Computed values

Within B2GP-PLYP-D3(BJ)//ωB97X-D3(BJ), the gas-phase dissociative electron attachment e⁻ + Mo(O)H2 → Mo(O)H⁻ + H (remark: not checked against measurements; a ground state's spin is unsure) is found to have a thermochemical threshold at 0 K of 1.84 eV.
the gas-phase ion-pair formation e⁻ + SeMe(vinyl) → Se(vinyl)⁻ + CH3⁺ + e⁻ was studied in ωB97M-V//ωB97X-D3(BJ) (remark: not checked against measurements), where its thermochemical threshold at 0 K equals 10.30 eV.
the gas-phase dissociative ionization e⁻ + NiH(acac) → NiH + acac⁺ (rearranged) + 2 e⁻ (acac: acetylacetonato) was studied in ωB97M-V//ωB97X-D3(BJ) (remark: not checked against measurements), where its thermochemical threshold at 0 K equals 11.73 eV.
Within PBE0-D3(BJ)//ωB97X-D3(BJ), the dipolar dissociation (DD) channel e⁻ + SnClI → I⁻ + [SnCl]⁺ + e⁻ (gas phase) (remark: not checked against measurements) is found to have a thermochemical threshold at 0 K of 6.98 eV.